DFT results

According to r2SCAN, a substitutional Lu impurity at the Mo site (site 1 of 2) in β′-MoO3 (No. 14) (1/8 substitution) has a lattice parameter along the a axis of 7.842 angstrom, a lattice parameter b of 7.514 angstrom, a unit cell dimension c of 11.16 angstrom, an average nearest-neighbor distance at the 4-coordinate dopant site of 2.150 angstrom and a per-atom volume change ΔV/V_0 of 6.148 %.

According to r2SCAN, a substitutional Ga impurity at the Zn site in tetragonal YRuZn2 (No. 139) (1/16 substitution) has a lattice parameter along the a axis of 4.055 angstrom, a unit cell dimension c of 8.171 angstrom, an average nearest-neighbor distance at the 12-coordinate dopant site of 2.870 angstrom and a per-atom volume change ΔV/V_0 of 0.280 %.

According to PBEsol, a substitutional Hf impurity at the U site in cubic UAgCu4 (No. 216) (1/4 substitution) (remark: not the ground state) has a lattice parameter along the a axis of 6.989 angstrom, an average nearest-neighbor distance at the 16-coordinate dopant site of 2.897 angstrom and a per-atom volume change ΔV/V_0 of -1.880 %.

At the PBEsol level, KScIn2Br6 (R3) shows a lattice parameter along the a axis of 7.856 angstrom and a unit cell dimension c of 19.50 angstrom.

According to r2SCAN, Hf substituting for Cr in Ta2CrC3 (P-3m1) (1 in 8) has a lattice parameter along the a axis of 3.138 angstrom, a unit cell dimension c of 15.02 angstrom, an average nearest-neighbor distance at the 6-coordinate dopant site of 2.239 angstrom and a per-atom volume change ΔV/V_0 of 1.522 %.

At the r2SCAN level, Co3Pt2Ni3 (P-4m2) shows a lattice parameter along the a axis of 3.685 angstrom and a unit cell dimension c of 7.095 angstrom.

According to r2SCAN+rVV10, monoclinic ordered MnClBr0.5I0.5 (No. 8) has a lattice parameter along the a axis of 6.662 angstrom, a lattice parameter b of 3.839 angstrom and a unit cell dimension c of 12.46 angstrom.

According to r2SCAN, hexagonal Ru7Rh2Pt (No. 187) has a lattice parameter along the a axis of 2.712 angstrom and a unit cell dimension c of 21.58 angstrom.

At the r2SCAN level, monoclinic FeIr4Rh3 (No. 12) shows a lattice parameter along the a axis of 18.11 angstrom, a lattice parameter b of 2.705 angstrom, a unit cell dimension c of 4.680 angstrom, a crystal density of 16.97 g cm⁻³, an average nearest-neighbor distance of 2.666 angstrom and a conventional unit-cell parameter β of 104.7 deg.

According to r2SCAN, tetragonal YSc4Ir5 (No. 123) has a lattice parameter along the a axis of 3.255 angstrom and a unit cell dimension c of 16.26 angstrom.

At the HSE06 level, monoclinic Pt2CuS4 (No. 10) shows a lattice parameter along the a axis of 6.216 angstrom, a lattice parameter b of 6.944 angstrom, a unit cell dimension c of 6.476 angstrom and a conventional unit-cell parameter β of 115.7 deg.

According to PBEsol, a substitutional Co impurity at the Pd site (next to 6 Au, 2 Cr and 4 Pd) in monoclinic CrPd3Au2 (No. 10) (1/12 substitution) has a lattice parameter along the a axis of 3.923 angstrom, a lattice parameter b of 3.864 angstrom, a unit cell dimension c of 6.259 angstrom, an average nearest-neighbor distance at the 12-coordinate dopant site of 2.751 angstrom and a per-atom volume change ΔV/V_0 of -0.933 %.

At the r2SCAN level, a substitutional Cu impurity at the Ir site in tetragonal TaIrNiZn (No. 119) (1/8 substitution) shows a lattice parameter along the a axis of 3.920 angstrom, a unit cell dimension c of 7.194 angstrom, an average nearest-neighbor distance at the 12-coordinate dopant site of 2.676 angstrom and a per-atom volume change ΔV/V_0 of -0.323 %.

According to PBEsol, a substitutional Se impurity at the Te site in triclinic Sn3AsTe2 (No. 2) (1/12 substitution) has a lattice parameter along the a axis of 6.018 angstrom, a lattice parameter b of 7.524 angstrom, a unit cell dimension c of 8.500 angstrom, an average nearest-neighbor distance at the 6-coordinate dopant site of 3.028 angstrom and a per-atom volume change ΔV/V_0 of -0.840 %.

According to r2SCAN, tetragonal ordered Sn0.1Ge0.3Si0.6 (No. 119) has a lattice parameter along the a axis of 3.969 angstrom and a unit cell dimension c of 28.12 angstrom.

According to PBEsol, rhombohedral NaAlPb2O6 (No. 146) has a lattice parameter along the a axis of 5.419 angstrom, a unit cell dimension c of 14.51 angstrom, a crystal density of 7.566 g cm⁻³, an average nearest-neighbor distance of 2.005 angstrom and an average distance from Pb to its 6 nearest neighbors of 2.212 angstrom.

At the r2SCAN+D3(BJ) level, a substitutional Te impurity at the Se site (site 2 of 7) in monoclinic ordered VPtS0.5Se3.5 (No. 6) (1/14 substitution) shows a lattice parameter along the a axis of 5.928 angstrom, a lattice parameter b of 3.592 angstrom, a unit cell dimension c of 12.04 angstrom, an average nearest-neighbor distance at the 3-coordinate dopant site of 2.690 angstrom and a per-atom volume change ΔV/V_0 of 1.870 %.

According to PBEsol, Bi substituting for Ge (site 1 of 5) in Sn4Si4C3Ge5 (P1) (1 in 10) has a lattice parameter along the a axis of 3.820 angstrom, a lattice parameter b of 8.647 angstrom, a unit cell dimension c of 10.15 angstrom, an average nearest-neighbor distance at the 4-coordinate dopant site of 2.748 angstrom and a per-atom volume change ΔV/V_0 of 2.338 %.

According to r2SCAN, tetragonal ordered ZnS0.25Se0.75 (No. 121) has a lattice parameter along the a axis of 5.597 angstrom and a unit cell dimension c of 11.18 angstrom.

According to rVV10, a substitutional Cr impurity at the W site in hexagonal ordered TiW0.5Mo0.5Te4 (No. 187) (1/4 substitution) has a lattice parameter along the a axis of 3.696 angstrom, a unit cell dimension c of 27.82 angstrom, an average nearest-neighbor distance at the 6-coordinate dopant site of 2.727 angstrom and a per-atom volume change ΔV/V_0 of -0.162 %.

At the r2SCAN level, Te substituting for Se in stannite Cu2HgSnSe4 (I-42m) (1 in 16) shows a lattice parameter along the a axis of 5.894 angstrom, a unit cell dimension c of 11.53 angstrom, an average nearest-neighbor distance at the 4-coordinate dopant site of 2.663 angstrom and a per-atom volume change ΔV/V_0 of 1.351 %.

According to HSE06, Ir substituting for Hf in HfGeO4 (I41/a) (1 in 10) has a lattice parameter along the a axis of 4.844 angstrom, a unit cell dimension c of 10.57 angstrom, an average nearest-neighbor distance at the 8-coordinate dopant site of 2.229 angstrom and a per-atom volume change ΔV/V_0 of 0.217 %.

At the r2SCAN level, Cd substituting for Ga in Sc3GaO6 (Cmc21) (1 in 4) shows a lattice parameter along the a axis of 8.297 angstrom, a lattice parameter b of 10.40 angstrom, a unit cell dimension c of 5.182 angstrom, an average nearest-neighbor distance at the 4-coordinate dopant site of 2.111 angstrom and a per-atom volume change ΔV/V_0 of 1.260 %.

According to r2SCAN, a substitutional N impurity at the O site (next to 1 Cr) in orthorhombic In2CrTeO8 (No. 65) (1/16 substitution) has a lattice parameter along the a axis of 6.599 angstrom, a lattice parameter b of 6.862 angstrom, a unit cell dimension c of 6.243 angstrom, an average distance from the dopant site to its nearest neighbor of 1.624 angstrom and a per-atom volume change ΔV/V_0 of 0.441 %.

According to PBEsol, tetragonal Fe2MnSnN (No. 123) (remark: doubtful) has a lattice parameter along the a axis of 3.834 angstrom and a unit cell dimension c of 3.834 angstrom.

At the PBEsol level, a substitutional Fe impurity at the Co site (next to 6 Co and 6 Cu) in rhombohedral Co4NiCu3 (No. 166) (1/16 substitution) shows a lattice parameter along the a axis of 4.957 angstrom, a unit cell dimension c of 12.13 angstrom, an average nearest-neighbor distance at the 12-coordinate dopant site of 2.484 angstrom and a per-atom volume change ΔV/V_0 of 0.197 %.

According to r2SCAN, a substitutional W impurity at the Bi site in trirutile-type MgBi2O6 (1/8 substitution) has a lattice parameter along the a axis of 4.828 angstrom, a unit cell dimension c of 9.747 angstrom, an average nearest-neighbor distance at the 6-coordinate dopant site of 1.937 angstrom and a per-atom volume change ΔV/V_0 of -0.745 %.

At the r2SCAN level, tetragonal Sr2CoPdN (No. 123) shows a lattice parameter along the a axis of 5.377 angstrom and a unit cell dimension c of 3.487 angstrom.

At the r2SCAN level, a substitutional Fe impurity at the Ni site (site 1 of 2) in triclinic Zr2Ni2P3 (No. 2) (1/8 substitution) shows a lattice parameter along the a axis of 3.638 angstrom, a lattice parameter b of 6.981 angstrom, a unit cell dimension c of 8.832 angstrom, an average nearest-neighbor distance at the 4-coordinate dopant site of 2.176 angstrom and a per-atom volume change ΔV/V_0 of -0.104 %.

At the PBEsol level, tetragonal TiFe2Co5 (No. 139) shows a lattice parameter along the a axis of 3.852 angstrom and a unit cell dimension c of 12.02 angstrom.

At the r2SCAN level, tetragonal SrNi2Ge2 (No. 139) shows a lattice parameter along the a axis of 4.149 angstrom, a unit cell dimension c of 10.36 angstrom, a crystal density of 6.524 g cm⁻³, an average nearest-neighbor distance of 2.539 angstrom and a shortest interatomic distance of 2.353 angstrom. Experiment gives it a = 4.178, c = 10.252 Å (ThCr2Si2 type, polycrystal, powder X-ray diffraction).

According to r2SCAN, a substitutional Ag impurity at the Cu site in monoclinic La2Pd2Cu (No. 12) (1/6 substitution) has a lattice parameter along the a axis of 9.706 angstrom, a lattice parameter b of 5.691 angstrom, a unit cell dimension c of 4.620 angstrom, an average nearest-neighbor distance at the 4-coordinate dopant site of 2.817 angstrom and a per-atom volume change ΔV/V_0 of 0.906 %.